r²SCAN predicts that a (010) slab of monoclinic ordered TbGa0.5Al0.5O3 in P2_1/c, no. 14 (against: GaN) (remark: 4f levels left out) has an E_vac − E_VBM (semilocal DFT) of 7.06 eV and a semi-local DFT electron affinity (EA) of 1.18 eV.

r²SCAN gives a (01-12) slab of trigonal NaHf2NS2 in P-3m1, no. 164 a surface energy of 0.73 J/m².